HSE06 ΔSCF on r²SCAN geometries run on molybdenite (molybdenum disulfide) (space group No. 194), C_S–Ti_Mo complex, 2H polytype, at the measured lattice, charge 0, atom: S with 1 C at 2.01 Å, 2 Mo at 2.42 Å and 1 Ti at 2.43 Å, 2.0 Å from the defect (remark: such values missed their lab check, which had only other elements) finished: core-level S 2p binding-energy shift (relative to the perfect crystal) = 0.63 eV
PBEsol ΔSCF on r²SCAN geometries run on monoclinic hafnium oxide, S_O–Y_Hf complex, charge +3, on the O site with 3 Hf at 2.04 to 2.14 Å, atom: S with 3 O at 1.64 to 2.02 Å, 3 Hf at 2.52 to 3.03 Å and 1 Y at 3.09 Å, part of the defect (remark: such values missed their lab check, which had only other elements) finished: core-level S 2p binding-energy shift (relative to S on O's site at charge 0) = 5.37 eV